Relaxed structures from a DFT study of trisilylamine adsorbed on bare hexagonal La2O3(0001)

They can include metastable forms and reference structures, such as a clean host or a free molecule. Learned potentials proposed many of the starting structures, and made any amorphous part.

A slab (H9La36NO54Si3), relaxed in r2SCAN+rVV10 with the first 45 atoms held:
103
Lattice="11.7859 0 0 -5.893 10.2069 0 0 0 31" pbc="T T F"
O 1.963 1.134 5
O 5.891 1.134 5
O 9.82 1.134 5
O -0.001 4.536 5
O 3.927 4.536 5
O 7.856 4.536 5
O -1.966 7.938 5
O 1.963 7.938 5
O 5.891 7.938 5
La -0.001 2.267 5.603
La 3.928 2.267 5.603
La 7.856 2.267 5.603
La -1.965 5.67 5.603
La 1.963 5.67 5.603
La 5.892 5.67 5.603
La -3.93 9.072 5.603
La -0.001 9.072 5.603
La 3.928 9.072 5.603
O 3.926 0 7.106
O 7.855 0 7.106
O 11.784 0 7.106
O 1.962 3.402 7.106
O 5.891 3.402 7.106
O 9.819 3.402 7.106
O -0.002 6.805 7.106
O 3.926 6.805 7.106
O 7.855 6.805 7.106
La 1.96 1.131 8.585
La 5.888 1.131 8.585
La 9.817 1.131 8.585
La -0.005 4.533 8.585
La 3.924 4.533 8.585
La 7.853 4.533 8.585
La -1.969 7.936 8.585
La 1.96 7.936 8.585
La 5.888 7.936 8.585
O -0.004 2.265 9.241
O 3.924 2.265 9.241
O 7.853 2.265 9.241
O -1.968 5.668 9.241
O 1.96 5.668 9.241
O 5.889 5.668 9.241
O -3.933 9.07 9.241
O -0.004 9.07 9.241
O 3.924 9.07 9.241
O 1.957 1.075 11.005
O 5.912 1.145 11.034
O 9.787 1.13 11.023
O -1.994 7.964 10.988
O 5.914 7.965 10.979
O 7.856 4.48 11.072
O 0.022 4.557 11.09
O 3.898 4.559 11.057
O 1.964 7.928 11.082
La 7.864 2.239 11.685
La 0.001 2.252 11.688
La 3.901 2.272 11.675
La -1.976 5.704 11.694
La 5.893 5.703 11.69
La -3.939 9.039 11.666
La -0.023 9.066 11.674
La 3.954 9.063 11.69
La 1.972 5.681 11.753
O 7.85 6.735 13.08
O 4.196 6.944 13.108
O -0.238 6.967 13.126
O 3.993 0.109 13.234
O 11.725 0.06 13.219
O 1.943 3.098 13.162
O -1.828 3.349 13.26
O 5.691 3.379 13.277
O 1.921 10.159 13.251
O 1.98 5.729 14.387
La 1.963 1.016 14.568
La -0.01 4.553 14.63
La 5.884 1.113 14.678
La 4.002 4.579 14.706
La 7.866 4.558 14.667
La -1.92 7.915 14.701
La 5.846 7.931 14.689
La 1.93 8.046 14.658
La 9.753 1.103 14.797
O -3.926 8.997 15.11
O 7.804 2.284 15.182
O -1.977 5.662 15.217
O 5.935 5.685 15.278
O 3.881 9.062 15.33
O 0.003 9.105 15.358
O 0.032 2.196 15.479
O 3.898 2.231 15.61
N 1.615 3.717 16.846
H 0.52 6.099 16.825
H 2.167 1.383 16.892
Si 3.074 2.708 17.032
Si -0.088 2.638 17.106
H 4.007 4.025 17.059
H 2.856 6.124 17.056
H 10.343 1.765 17.174
H -0.864 3.934 17.204
Si 1.654 5.314 17.457
H 0.427 2.068 18.374
H 3.568 2.261 18.368
H 1.485 5.473 18.924

A slab (H9La36NO54Si3), relaxed in r2SCAN+rVV10 with the first 45 atoms held:
103
Lattice="11.7859 0 0 -5.893 10.2069 0 0 0 31" pbc="T T F"
O 1.963 1.134 5
O 5.891 1.134 5
O 9.82 1.134 5
O -0.001 4.536 5
O 3.927 4.536 5
O 7.856 4.536 5
O -1.966 7.938 5
O 1.963 7.938 5
O 5.891 7.938 5
La -0.001 2.267 5.603
La 3.928 2.267 5.603
La 7.856 2.267 5.603
La -1.965 5.67 5.603
La 1.963 5.67 5.603
La 5.892 5.67 5.603
La -3.93 9.072 5.603
La -0.001 9.072 5.603
La 3.928 9.072 5.603
O 3.926 0 7.106
O 7.855 0 7.106
O 11.784 0 7.106
O 1.962 3.402 7.106
O 5.891 3.402 7.106
O 9.819 3.402 7.106
O -0.002 6.805 7.106
O 3.926 6.805 7.106
O 7.855 6.805 7.106
La 1.96 1.131 8.585
La 5.888 1.131 8.585
La 9.817 1.131 8.585
La -0.005 4.533 8.585
La 3.924 4.533 8.585
La 7.853 4.533 8.585
La -1.969 7.936 8.585
La 1.96 7.936 8.585
La 5.888 7.936 8.585
O -0.004 2.265 9.241
O 3.924 2.265 9.241
O 7.853 2.265 9.241
O -1.968 5.668 9.241
O 1.96 5.668 9.241
O 5.889 5.668 9.241
O -3.933 9.07 9.241
O -0.004 9.07 9.241
O 3.924 9.07 9.241
O 1.983 1.133 11.02
O 5.874 1.127 11.021
O 9.812 1.103 11.019
O 3.919 4.503 11.047
O 7.875 4.549 11.028
O -0.022 4.552 11.007
O 1.974 7.949 11.026
O 5.866 7.956 11.027
O -1.963 7.935 11.065
La -0.007 2.278 11.668
La 3.934 2.257 11.678
La 7.849 2.275 11.68
La -1.962 5.661 11.705
La 1.949 5.665 11.694
La 5.896 5.666 11.706
La -3.95 9.067 11.668
La 0.016 9.07 11.68
La 3.917 9.067 11.681
O 9.856 3.3 13.14
O 0.108 6.792 13.13
O 7.74 6.861 13.129
O 3.912 0.005 13.181
O 0.037 0.121 13.198
O 7.837 0.079 13.166
O 1.798 3.372 13.225
O 5.981 3.403 13.183
O 3.917 6.71 13.159
La 2.004 1.103 14.634
La 9.801 1.082 14.576
La -1.985 8.011 14.592
La 5.836 1.091 14.694
La -0.032 4.563 14.732
La 3.931 4.566 14.697
La 1.941 7.893 14.674
La 5.919 7.913 14.688
La 7.882 4.541 14.759
O -1.979 5.785 14.999
O 3.92 9.038 15.1
O 3.915 2.287 15.188
O -0.01 9.043 15.214
O 1.957 5.659 15.308
O 5.903 5.667 15.294
O -3.929 9.076 15.262
O 7.816 2.196 15.386
O 0.132 2.134 15.673
H -1.79 3.359 15.843
Si -0.786 2.561 17.014
H 6.584 1.343 17.109
N 9.56 1.545 17.225
Si 7.874 2.208 17.193
H 7.743 3.741 17.163
H -0.481 4.019 17.373
H 5.055 9.609 17.938
H 0.039 1.937 18.119
H 2.672 9.564 18.253
Si 9.775 0.221 18.351
H 7.761 2.175 18.715
H 9.963 0.642 19.757

A slab (H9La36NO54Si3), relaxed in r2SCAN+rVV10 with the first 45 atoms held:
103
Lattice="11.7859 0 0 -5.893 10.2069 0 0 0 31" pbc="T T F"
O 1.963 1.134 5
O 5.891 1.134 5
O 9.82 1.134 5
O -0.001 4.536 5
O 3.927 4.536 5
O 7.856 4.536 5
O -1.966 7.938 5
O 1.963 7.938 5
O 5.891 7.938 5
La -0.001 2.267 5.603
La 3.928 2.267 5.603
La 7.856 2.267 5.603
La -1.965 5.67 5.603
La 1.963 5.67 5.603
La 5.892 5.67 5.603
La -3.93 9.072 5.603
La -0.001 9.072 5.603
La 3.928 9.072 5.603
O 3.926 0 7.106
O 7.855 0 7.106
O 11.784 0 7.106
O 1.962 3.402 7.106
O 5.891 3.402 7.106
O 9.819 3.402 7.106
O -0.002 6.805 7.106
O 3.926 6.805 7.106
O 7.855 6.805 7.106
La 1.96 1.131 8.585
La 5.888 1.131 8.585
La 9.817 1.131 8.585
La -0.005 4.533 8.585
La 3.924 4.533 8.585
La 7.853 4.533 8.585
La -1.969 7.936 8.585
La 1.96 7.936 8.585
La 5.888 7.936 8.585
O -0.004 2.265 9.241
O 3.924 2.265 9.241
O 7.853 2.265 9.241
O -1.968 5.668 9.241
O 1.96 5.668 9.241
O 5.889 5.668 9.241
O -3.933 9.07 9.241
O -0.004 9.07 9.241
O 3.924 9.07 9.241
O 5.895 1.119 11.048
O 3.964 4.544 10.994
O 7.834 4.544 10.991
O -1.939 7.94 11.043
O 1.938 7.949 11.019
O 5.874 7.898 10.981
O 9.829 1.147 11.071
O 1.939 1.158 11.086
O -0.015 4.502 11.072
La 3.925 2.295 11.687
La 7.854 2.297 11.675
La -1.997 5.661 11.679
La 1.981 5.654 11.687
La 5.902 5.673 11.678
La -3.963 9.05 11.693
La -0.001 9.07 11.666
La 3.942 9.053 11.67
La -0.012 2.261 11.757
O 9.651 3.514 13.129
O -3.926 6.852 13.1
O 5.85 9.944 13.1
O 3.888 0.004 13.204
O 5.911 3.388 13.167
O 2.172 3.575 13.171
O 3.808 6.817 13.222
O 2.011 10.173 13.231
O 0.102 6.711 13.253
La 9.754 1.081 14.647
O 0.001 2.222 14.609
La -0.112 4.579 14.632
La 2.054 1.124 14.684
La 5.915 1.119 14.658
La 4.005 4.498 14.684
La 7.852 4.512 14.666
La -1.989 7.966 14.665
La 1.975 7.989 14.66
La 5.884 7.975 14.688
O -2.019 5.711 15.204
O 5.922 5.692 15.179
O 0.002 9.066 15.241
O 3.995 2.246 15.264
O 7.855 2.242 15.297
O -3.928 9.079 15.29
O 3.904 9.083 15.347
O 1.961 5.668 15.589
H -1.176 3.33 16.717
H 3.424 4.675 17.105
Si 1.878 4.982 17.131
H 0.253 5.13 17.053
H 2.625 0.802 17.291
N 1.518 3.222 17.35
Si -0.157 2.939 17.741
H -0.322 1.45 17.821
Si 2.63 2.085 18.065
H 4.008 2.598 18.176
H 1.944 5.897 18.309
H -0.587 3.527 19.03
H 2.137 1.709 19.419

A slab (H9La36NO54Si3), relaxed in r2SCAN+rVV10 with the first 45 atoms held:
103
Lattice="11.7859 0 0 -5.893 10.2069 0 0 0 31" pbc="T T F"
O 1.963 1.134 5
O 5.891 1.134 5
O 9.82 1.134 5
O -0.001 4.536 5
O 3.927 4.536 5
O 7.856 4.536 5
O -1.966 7.938 5
O 1.963 7.938 5
O 5.891 7.938 5
La -0.001 2.267 5.603
La 3.928 2.267 5.603
La 7.856 2.267 5.603
La -1.965 5.67 5.603
La 1.963 5.67 5.603
La 5.892 5.67 5.603
La -3.93 9.072 5.603
La -0.001 9.072 5.603
La 3.928 9.072 5.603
O 3.926 0 7.106
O 7.855 0 7.106
O 11.784 0 7.106
O 1.962 3.402 7.106
O 5.891 3.402 7.106
O 9.819 3.402 7.106
O -0.002 6.805 7.106
O 3.926 6.805 7.106
O 7.855 6.805 7.106
La 1.96 1.131 8.585
La 5.888 1.131 8.585
La 9.817 1.131 8.585
La -0.005 4.533 8.585
La 3.924 4.533 8.585
La 7.853 4.533 8.585
La -1.969 7.936 8.585
La 1.96 7.936 8.585
La 5.888 7.936 8.585
O -0.004 2.265 9.241
O 3.924 2.265 9.241
O 7.853 2.265 9.241
O -1.968 5.668 9.241
O 1.96 5.668 9.241
O 5.889 5.668 9.241
O -3.933 9.07 9.241
O -0.004 9.07 9.241
O 3.924 9.07 9.241
O 5.885 1.139 11.027
O 9.805 1.123 10.998
O 7.886 4.519 11.007
O -0.016 4.555 11.012
O -1.977 7.93 11.022
O 5.888 7.967 11.026
O 1.984 1.118 11.054
O 3.901 4.512 11.056
O 1.965 7.938 11.061
La -0.01 2.272 11.682
La 3.937 2.258 11.701
La 7.855 2.267 11.676
La -1.979 5.673 11.683
La 1.943 5.657 11.688
La 5.907 5.665 11.689
La -3.928 9.051 11.687
La -0.02 9.076 11.676
La 3.933 9.085 11.675
O 5.993 3.462 13.138
O 7.786 6.737 13.092
O -0.041 6.811 13.149
O -1.922 10.156 13.126
O -0.07 0.135 13.208
O 7.865 0.059 13.186
O -1.867 3.284 13.24
O 1.802 3.385 13.196
O 4.001 6.789 13.165
La 2.021 1.07 14.588
La -1.935 7.933 14.632
La 1.955 7.963 14.608
La 5.927 1.114 14.684
La 9.782 1.115 14.676
La 7.805 4.525 14.686
La -0.026 4.606 14.679
La 3.906 4.575 14.68
La 5.851 7.906 14.682
O 3.956 2.288 15.018
O -3.926 9.018 15.065
O -2.016 5.686 15.156
O 1.957 5.733 15.153
O 0.014 9.06 15.245
O 3.891 9.067 15.218
O 7.855 2.259 15.31
O 5.865 5.666 15.335
O 0.047 2.188 15.66
H 1.91 3.568 17.025
H -0.197 4.075 17.017
Si 0.666 2.721 17.13
H 5.855 9.56 17.062
H 4.503 0.546 17.152
N 1.898 1.158 17.264
Si 3.496 1.377 17.892
H 3.949 2.789 17.871
Si -4.75 9.938 17.9
H -3.822 8.777 17.953
H -0.017 2.352 18.402
H 3.573 0.89 19.3
H -5.274 10.155 19.274
